Computed values

compound & space group & system & method & remark & result \\
\hline
ordered Ta0.5Nb0.5P & Pmm2 & -2% uniaxial strain along [010] & PBEsol & - & strain energy 5.340 meV per atom; σ (uniaxial, tension positive) -5.335 GPa \\
Si3C2 & Cm & -0.8% uniaxial strain along [010] & MEAM (force field) & - & strain energy -1.691 meV per atom; σ (uniaxial, tension positive) -5.883 GPa \\
zinc silicon nitride (ZnSiN2) & R3m & +1.2% biaxial strain in the (0001) plane & LDA & - & strain energy 3.913 meV per atom; average of the two in-plane principal stresses (tension taken as positive) 5.006 GPa \\
zinc blende germanium carbide & F-43m & +1.2% uniaxial strain along [111] & HSE06+D3(BJ)-ATM & doubtful: it includes the strain energy of another functional's geometry & strain energy 9.052 meV per atom \\
ZrHf3Se7Te & - & sheet, +4.8% biaxial strain in its plane & PET-OMat-S (machine-learned potential) & - & strain energy 40.12 meV per atom; mean in-plane 2D stress (positive = tensile) 2.933 N/m \\
ordered Ta0.75Nb0.25C & Cmmm & +1.5% uniaxial strain along [001] & PET-OMat-S (machine-learned potential) & - & strain energy 3.202 meV per atom; σ (uniaxial, tension positive) 5.919 GPa \\
AlIn2ScO6 & Cm & +2% biaxial strain in the (010) plane, other dimensions held & SevenNet-0+D3(BJ) (machine-learned potential) & - & strain energy 9.052 meV per atom; average of the two in-plane principal stresses (tension taken as positive) 5.741 GPa \\
Bi8Te9 & R-3m & +0.75% biaxial strain in the (0001) plane & PBE+D4 & - & strain energy 0.835 meV per atom; average of the two in-plane principal stresses (tension taken as positive) 0.501 GPa \\
ordered W0.5Mo0.5Si2 & P2 & +2% biaxial strain in the (001) plane & PBEsol & - & strain energy 16.45 meV per atom; average of the two in-plane principal stresses (tension taken as positive) 9.687 GPa \\
MoSnCu6S8 & Pm & +1% biaxial strain in the (001) plane & PBEsol & - & strain energy 1.272 meV per atom; average of the two in-plane principal stresses (tension taken as positive) 1.207 GPa \\
ordered Sc0.5Ga0.5N & R-3m & +1% biaxial strain in the (0001) plane & PET-MAD-S 1.6 (machine-learned potential) & - & strain energy 3.402 meV per atom; average of the two in-plane principal stresses (tension taken as positive) 5.187 GPa \\
ordered Ge0.3Si0.7 & R3m & +0.8% biaxial strain in the (010) plane & Tersoff (force field) & - & strain energy 1.585 meV per atom; average of the two in-plane principal stresses (tension taken as positive) 1.505 GPa \\